[r2SCAN] low-density non-crystalline InGaZnO4 (mass density 4.75 g/cm³), Zn atom (bonded to 4 O; 2.36 Å from the defect) at interstitial H (charge -1; as H on metal; nearest metals Ga at 1.6 Å, Zn at 2.4 Å, Ga at 3.3 Å, Zn at 3.4 Å and Zn at 3.5 Å) (remark: not checked against measurements; a learned potential made the glass; usually not the lowest form at this charge; without the cell's charged background, about 0.2 eV higher per unit of positive charge; with the core hole its sign may differ): initial-state Zn 1s binding-energy shift (relative to its element's mean in the defect-free film) = 0.48 eV, initial-state Zn 1s binding-energy shift (relative to the same atom without the defect) = -0.05 eV